Compound	System	Functional	Remark	Defect level (0/-1) above E_V of 4H-SiC [eV]	Defect level (-1/-2) above E_V of 4H-SiC [eV]
C vacancy (V_C) near the interface of SiO2 with the polar basal faces of 4H-SiC	0.6 Å into the 4H-SiC from interface 2, the C face, (000-1), of 4H-SiC against SiO2, at a site bonded to 4 Si	HISS	one site in one model; the same calculation in HSE06 missed its lab check	3.34	3.60